Computed values

compound	space group	case	theory	remark	result
CuMg<sub>2</sub>InS<sub>4</sub>	I-42m, no. 121	-	ensemble Monte Carlo (on r2SCAN's valleys corrected by HSE06)	-	mean velocity of electrons over their first 50 nm at 100 kV/cm and 600 K 1.18 10⁷ cm/s; drift velocity of electrons at 100 kV/cm and 600 K 1.15 10⁷ cm/s
ordered In<sub>0.75</sub>Al<sub>0.25</sub>P	P-43m, no. 215	bands: hse06, direction: fastest, kelvin: 600, field: 100, length: 50, height: 0.72	ensemble Monte Carlo (on r2SCAN's valleys corrected by HSE06, with an input set by hand)	with an input chosen by hand	mean velocity of electrons over their first 50 nm at 100 kV/cm and 600 K 2.31 10⁷ cm/s; electron mobility along the field by Monte Carlo at 600 K 690 cm²/(V s)